formula	system	theory	remark	result
the gas-phase reaction ZnF2 + NH3 → ZnF(NH2) + HF	-	transition-state theory on ωB97M-V//PBE0-D3(BJ)	not checked against measurements; the saddle lies below the separated products; the reactants first form a complex; the barrier from the reactants' complex may be much higher	log10 of the rate per molecule in s⁻¹ at a co-reactant partial pressure of 100 Pa and 200 °C 3.4; log10 of the rate per molecule in s⁻¹ at a co-reactant partial pressure of 100 Pa and 300 °C 4.1; log10 of the rate per molecule in s⁻¹ at a co-reactant partial pressure of 100 Pa and 400 °C 4.1
gas-phase reaction MoMe6 + NH3 → MoMe5(NH2) + CH4	-	transition-state theory on CCSD(T)//PBE0-D3(BJ)	not checked against measurements; the barrier from the reactants' complex may be much higher	log10 of the rate per molecule in s⁻¹ at a co-reactant partial pressure of 100 Pa and 200 °C -7.0; log10 of the rate per molecule in s⁻¹ at a co-reactant partial pressure of 100 Pa and 300 °C -5.4; log10 of the rate per molecule in s⁻¹ at a co-reactant partial pressure of 100 Pa and 400 °C -4.3
gas-phase reaction SnEt4 + H2S → SnEt3(SH) + C2H6	-	transition-state theory on r2SCAN-D4//PBE0-D3(BJ)	not checked against measurements; the barrier from the reactants' complex may be much higher	log10 of the rate per molecule in s⁻¹ at a co-reactant partial pressure of 100 Pa and 200 °C -10.1; log10 of the rate per molecule in s⁻¹ at a co-reactant partial pressure of 100 Pa and 300 °C -7.9; log10 of the rate per molecule in s⁻¹ at a co-reactant partial pressure of 100 Pa and 400 °C -6.3
gas-phase reaction SiH3(NMe2) + HF → SiH2F(NMe2) + H2	-	transition-state theory on ωB97M(2)//PBE0-D3(BJ)	not checked against measurements; the barrier from the reactants' complex may be much higher	log10 of the rate per molecule in s⁻¹ at a co-reactant partial pressure of 100 Pa and 200 °C -9.3; log10 of the rate per molecule in s⁻¹ at a co-reactant partial pressure of 100 Pa and 300 °C -7.3; log10 of the rate per molecule in s⁻¹ at a co-reactant partial pressure of 100 Pa and 400 °C -5.8
gas-phase reaction RuCp(dmpd) + H2 → Ru(dmpd)H + CpH	dmpd: 2,4-dimethylpentadienyl	transition-state theory on r2SCAN-D4//PBE0-D3(BJ)	not checked against measurements; the saddle lies below the separated products; oxidative addition wasn't searched	log10 of the rate per molecule in s⁻¹ at a co-reactant partial pressure of 100 Pa and 200 °C -20.9; log10 of the rate per molecule in s⁻¹ at a co-reactant partial pressure of 100 Pa and 300 °C -15.5; log10 of the rate per molecule in s⁻¹ at a co-reactant partial pressure of 100 Pa and 400 °C -11.7
gas-phase reaction Se(OEt)2 + NH3 → Se(NH2)(OEt) + EtOH	-	transition-state theory on PBE0-D3(BJ)	not checked against measurements; the barrier from the reactants' complex may be much higher	log10 of the rate per molecule in s⁻¹ at a co-reactant partial pressure of 100 Pa and 200 °C -11.7; log10 of the rate per molecule in s⁻¹ at a co-reactant partial pressure of 100 Pa and 300 °C -9.2; log10 of the rate per molecule in s⁻¹ at a co-reactant partial pressure of 100 Pa and 400 °C -7.5
the gas-phase reaction Rh(Me-amd)(C2H4)2 + H2 → RhH(C2H4)2 + HMe-amd	Me-amd: N,N'-dimethylacetamidinato	transition-state theory on r2SCAN-D4//PBE0-D3(BJ)	not checked against measurements; the saddle lies below the separated products; oxidative addition wasn't searched	log10 of the rate per molecule in s⁻¹ at a co-reactant partial pressure of 100 Pa and 200 °C -3.9; log10 of the rate per molecule in s⁻¹ at a co-reactant partial pressure of 100 Pa and 300 °C -2.7; log10 of the rate per molecule in s⁻¹ at a co-reactant partial pressure of 100 Pa and 400 °C -1.9
gas-phase reaction SiMe(OMe)3 + HF → SiMeF(OMe)2 + MeOH	-	transition-state theory on r2SCAN-D4//PBE0-D3(BJ)	not checked against measurements; the barrier from the reactants' complex may be much higher	log10 of the rate per molecule in s⁻¹ at a co-reactant partial pressure of 100 Pa and 200 °C -3.0; log10 of the rate per molecule in s⁻¹ at a co-reactant partial pressure of 100 Pa and 300 °C -2.1; log10 of the rate per molecule in s⁻¹ at a co-reactant partial pressure of 100 Pa and 400 °C -1.4
gas-phase reaction InCp + NH3 → In(NH2) + CpH	-	transition-state theory on PBE0-D3(BJ)	not checked against measurements; the saddle lies below the separated products; the barrier from the reactants' complex may be much higher	log10 of the rate per molecule in s⁻¹ at a co-reactant partial pressure of 100 Pa and 200 °C -7.7; log10 of the rate per molecule in s⁻¹ at a co-reactant partial pressure of 100 Pa and 300 °C -5.8; log10 of the rate per molecule in s⁻¹ at a co-reactant partial pressure of 100 Pa and 400 °C -4.4
gas-phase reaction MgEt2 + NH3 → MgEt(NH2) + C2H6	-	transition-state theory on r2SCAN-D4//PBE0-D3(BJ)	not checked against measurements; the barrier from the reactants' complex may be much higher	log10 of the rate per molecule in s⁻¹ at a co-reactant partial pressure of 100 Pa and 200 °C 4.1; log10 of the rate per molecule in s⁻¹ at a co-reactant partial pressure of 100 Pa and 300 °C 3.9; log10 of the rate per molecule in s⁻¹ at a co-reactant partial pressure of 100 Pa and 400 °C 3.7
gas-phase reaction HfEt4 + NH3 → HfEt3(NH2) + C2H6	-	transition-state theory on PBE0-D3(BJ)	not checked against measurements; the barrier from the reactants' complex may be much higher	log10 of the rate per molecule in s⁻¹ at a co-reactant partial pressure of 100 Pa and 200 °C -0.6; log10 of the rate per molecule in s⁻¹ at a co-reactant partial pressure of 100 Pa and 300 °C -0.2; log10 of the rate per molecule in s⁻¹ at a co-reactant partial pressure of 100 Pa and 400 °C 0.2
gas-phase reaction Te(OtBu)2 + H2O → Te(OH)(OtBu) + tBuOH	-	transition-state theory on CCSD(T)//ωB97M-V	not checked against measurements; the barrier from the reactants' complex may be much higher	log10 of the rate per molecule in s⁻¹ at a co-reactant partial pressure of 100 Pa and 200 °C -5.1; log10 of the rate per molecule in s⁻¹ at a co-reactant partial pressure of 100 Pa and 300 °C -3.8; log10 of the rate per molecule in s⁻¹ at a co-reactant partial pressure of 100 Pa and 400 °C -2.9
the gas-phase reaction SbI3 + NH3 → SbI2(NH2) + HI	-	transition-state theory on ωB97M(2)//ωB97M-V	not checked against measurements; the saddle lies below the separated products; the barrier from the reactants' complex may be much higher	log10 of the rate per molecule in s⁻¹ at a co-reactant partial pressure of 100 Pa and 200 °C -5.2; log10 of the rate per molecule in s⁻¹ at a co-reactant partial pressure of 100 Pa and 300 °C -3.8; log10 of the rate per molecule in s⁻¹ at a co-reactant partial pressure of 100 Pa and 400 °C -2.7
gas-phase reaction WCp2H2 + H2O → WCpH2(OH) + CpH	-	transition-state theory on ωB97M(2)//PBE0-D3(BJ)	not checked against measurements; the barrier from the reactants' complex may be much higher	log10 of the rate per molecule in s⁻¹ at a co-reactant partial pressure of 100 Pa and 200 °C -17.9; log10 of the rate per molecule in s⁻¹ at a co-reactant partial pressure of 100 Pa and 300 °C -14.3; log10 of the rate per molecule in s⁻¹ at a co-reactant partial pressure of 100 Pa and 400 °C -11.8
gas-phase reaction InI3 + HF → InFI2 + HI	-	transition-state theory on ωB97M-V	not checked against measurements; the saddle lies below the separated products; the barrier from the reactants' complex may be much higher	log10 of the rate per molecule in s⁻¹ at a co-reactant partial pressure of 100 Pa and 200 °C -1.7; log10 of the rate per molecule in s⁻¹ at a co-reactant partial pressure of 100 Pa and 300 °C -0.8; log10 of the rate per molecule in s⁻¹ at a co-reactant partial pressure of 100 Pa and 400 °C -0.2
gas-phase reaction P(OiPr)3 + NH3 → P(NH2)(OiPr)2 + iPrOH	-	transition-state theory on r2SCAN-D4//PBE0-D3(BJ)	not checked against measurements; the barrier from the reactants' complex may be much higher	log10 of the rate per molecule in s⁻¹ at a co-reactant partial pressure of 100 Pa and 200 °C -20.5; log10 of the rate per molecule in s⁻¹ at a co-reactant partial pressure of 100 Pa and 300 °C -16.6; log10 of the rate per molecule in s⁻¹ at a co-reactant partial pressure of 100 Pa and 400 °C -13.8
the gas-phase reaction InEt2(hmds) + NH3 → InEt(NH2)(hmds) + C2H6	hmds: bis(trimethylsilyl)amido	transition-state theory on ωB97M(2)//PBE0-D3(BJ)	not checked against measurements; the barrier from the reactants' complex may be much higher	log10 of the rate per molecule in s⁻¹ at a co-reactant partial pressure of 100 Pa and 200 °C -7.9; log10 of the rate per molecule in s⁻¹ at a co-reactant partial pressure of 100 Pa and 300 °C -6.1; log10 of the rate per molecule in s⁻¹ at a co-reactant partial pressure of 100 Pa and 400 °C -4.9
gas-phase reaction Ti(NEt2)4 + NH3 → Ti(NH2)(NEt2)3 + HNEt2	-	transition-state theory on r2SCAN-D4//PBE0-D3(BJ)	not checked against measurements; the barrier from the reactants' complex may be much higher	log10 of the rate per molecule in s⁻¹ at a co-reactant partial pressure of 100 Pa and 200 °C -5.1; log10 of the rate per molecule in s⁻¹ at a co-reactant partial pressure of 100 Pa and 300 °C -4.0; log10 of the rate per molecule in s⁻¹ at a co-reactant partial pressure of 100 Pa and 400 °C -3.1
gas-phase reaction AlH3(NEtMe2) + NH3 → AlH2(NH2)(NEtMe2) + H2	-	transition-state theory on ωB97M(2)//PBE0-D3(BJ)	not checked against measurements; the barrier from the reactants' complex may be much higher	log10 of the rate per molecule in s⁻¹ at a co-reactant partial pressure of 100 Pa and 200 °C -6.7; log10 of the rate per molecule in s⁻¹ at a co-reactant partial pressure of 100 Pa and 300 °C -5.1; log10 of the rate per molecule in s⁻¹ at a co-reactant partial pressure of 100 Pa and 400 °C -4.0
gas-phase reaction TaH5 + NH3 → TaH4(NH2) + H2	-	transition-state theory on PBE0-D3(BJ)//ωB97M-V	not checked against measurements; the reactants first form a complex; the barrier from the reactants' complex may be much higher; at the collision or kT/h limit	log10 of the rate per molecule in s⁻¹ at a co-reactant partial pressure of 100 Pa and 200 °C 7.0; log10 of the rate per molecule in s⁻¹ at a co-reactant partial pressure of 100 Pa and 300 °C 6.9
the gas-phase reaction GeH4 + H2S → GeH3(SH) + H2	-	transition-state theory on PBE0-D3(BJ)	not checked against measurements; the barrier from the reactants' complex may be much higher	log10 of the rate per molecule in s⁻¹ at a co-reactant partial pressure of 100 Pa and 200 °C -18.4; log10 of the rate per molecule in s⁻¹ at a co-reactant partial pressure of 100 Pa and 300 °C -14.4; log10 of the rate per molecule in s⁻¹ at a co-reactant partial pressure of 100 Pa and 400 °C -11.6
gas-phase reaction SeEt2 + HF → SeEtF + C2H6	-	transition-state theory on ωB97M-V//PBE0-D3(BJ)	not checked against measurements; the barrier from the reactants' complex may be much higher	log10 of the rate per molecule in s⁻¹ at a co-reactant partial pressure of 100 Pa and 200 °C -29.4; log10 of the rate per molecule in s⁻¹ at a co-reactant partial pressure of 100 Pa and 300 °C -23.7; log10 of the rate per molecule in s⁻¹ at a co-reactant partial pressure of 100 Pa and 400 °C -19.6
gas-phase reaction WCp2H2 + H2O → WCp2H(OH) + H2	-	transition-state theory on r2SCAN-D4//PBE0-D3(BJ)	not checked against measurements; the barrier from the reactants' complex may be much higher	log10 of the rate per molecule in s⁻¹ at a co-reactant partial pressure of 100 Pa and 200 °C -17.9; log10 of the rate per molecule in s⁻¹ at a co-reactant partial pressure of 100 Pa and 300 °C -14.3; log10 of the rate per molecule in s⁻¹ at a co-reactant partial pressure of 100 Pa and 400 °C -11.8
gas-phase reaction Si(OtBu)4 + H2S → Si(OtBu)3(SH) + tBuOH	-	transition-state theory on PBE0-D3(BJ)//ωB97M-V	not checked against measurements; the barrier from the reactants' complex may be much higher	log10 of the rate per molecule in s⁻¹ at a co-reactant partial pressure of 100 Pa and 200 °C -15.8; log10 of the rate per molecule in s⁻¹ at a co-reactant partial pressure of 100 Pa and 300 °C -12.7; log10 of the rate per molecule in s⁻¹ at a co-reactant partial pressure of 100 Pa and 400 °C -10.5
gas-phase reaction CdMe2 + H2O → CdMe(OH) + CH4	-	transition-state theory on ωB97M-V//PBE0-D3(BJ)	not checked against measurements; the barrier from the reactants' complex may be much higher	log10 of the rate per molecule in s⁻¹ at a co-reactant partial pressure of 100 Pa and 200 °C -5.3; log10 of the rate per molecule in s⁻¹ at a co-reactant partial pressure of 100 Pa and 300 °C -3.6; log10 of the rate per molecule in s⁻¹ at a co-reactant partial pressure of 100 Pa and 400 °C -2.4
gas-phase reaction Ta(OMe)5 + H2 → TaH(OMe)4 + MeOH	-	transition-state theory on ωB97M-V//PBE0-D3(BJ)	not checked against measurements; the saddle lies below the separated products	log10 of the rate per molecule in s⁻¹ at a co-reactant partial pressure of 100 Pa and 200 °C -8.9; log10 of the rate per molecule in s⁻¹ at a co-reactant partial pressure of 100 Pa and 300 °C -6.7; log10 of the rate per molecule in s⁻¹ at a co-reactant partial pressure of 100 Pa and 400 °C -5.2
gas-phase reaction Rh(C5Me5)(CO)2 + NH3 → Rh(NH2)(CO)2 + C5Me5H	-	transition-state theory on ωB97M(2)//PBE0-D3(BJ)	not checked against measurements; the saddle lies below the separated products; the barrier from the reactants' complex may be much higher	log10 of the rate per molecule in s⁻¹ at a co-reactant partial pressure of 100 Pa and 200 °C -15.8; log10 of the rate per molecule in s⁻¹ at a co-reactant partial pressure of 100 Pa and 300 °C -12.7; log10 of the rate per molecule in s⁻¹ at a co-reactant partial pressure of 100 Pa and 400 °C -10.5
gas-phase reaction Rh(MeCp)(cod) + H2 → RhH(cod) + MeCpH	cod: 1,5-cyclooctadiene	transition-state theory on PBE0-D3(BJ)	not checked against measurements; the saddle lies below the separated products; oxidative addition wasn't searched	log10 of the rate per molecule in s⁻¹ at a co-reactant partial pressure of 100 Pa and 200 °C -11.6; log10 of the rate per molecule in s⁻¹ at a co-reactant partial pressure of 100 Pa and 300 °C -8.9; log10 of the rate per molecule in s⁻¹ at a co-reactant partial pressure of 100 Pa and 400 °C -7.0
gas-phase reaction SiH3(NsBu2) + NH3 → SiH3(NH2) + HNsBu2	-	transition-state theory on ωB97M-V//PBE0-D3(BJ)	not checked against measurements; the barrier from the reactants' complex may be much higher	log10 of the rate per molecule in s⁻¹ at a co-reactant partial pressure of 100 Pa and 200 °C -12.0; log10 of the rate per molecule in s⁻¹ at a co-reactant partial pressure of 100 Pa and 300 °C -9.6; log10 of the rate per molecule in s⁻¹ at a co-reactant partial pressure of 100 Pa and 400 °C -7.9
gas-phase reaction SnF4 + H2O → SnF3(OH) + HF	-	transition-state theory on ωB97M(2)//PBE0-D3(BJ)	not checked against measurements; the saddle lies below the separated products; the reactants first form a complex; the barrier from the reactants' complex may be much higher	log10 of the rate per molecule in s⁻¹ at a co-reactant partial pressure of 100 Pa and 200 °C 3.0; log10 of the rate per molecule in s⁻¹ at a co-reactant partial pressure of 100 Pa and 300 °C 3.0; log10 of the rate per molecule in s⁻¹ at a co-reactant partial pressure of 100 Pa and 400 °C 3.1
the gas-phase reaction HfBr4 + H2O → HfBr3(OH) + HBr	-	transition-state theory on ωB97M-V//PBE0-D3(BJ)	not checked against measurements; the barrier from the reactants' complex may be much higher	log10 of the rate per molecule in s⁻¹ at a co-reactant partial pressure of 100 Pa and 200 °C 1.3; log10 of the rate per molecule in s⁻¹ at a co-reactant partial pressure of 100 Pa and 300 °C 1.7; log10 of the rate per molecule in s⁻¹ at a co-reactant partial pressure of 100 Pa and 400 °C 2.0
the gas-phase reaction Ir(iPr-amd)(chd) + NH3 → Ir(NH2)(chd) + HiPr-amd	chd: 1,3-cyclohexadiene, iPr-amd: N,N'-diisopropylacetamidinato	transition-state theory on r2SCAN-D4//ωB97M-V	not checked against measurements; the saddle lies below the separated products; the barrier from the reactants' complex may be much higher	log10 of the rate per molecule in s⁻¹ at a co-reactant partial pressure of 100 Pa and 200 °C -1.8; log10 of the rate per molecule in s⁻¹ at a co-reactant partial pressure of 100 Pa and 300 °C -1.2; log10 of the rate per molecule in s⁻¹ at a co-reactant partial pressure of 100 Pa and 400 °C -0.8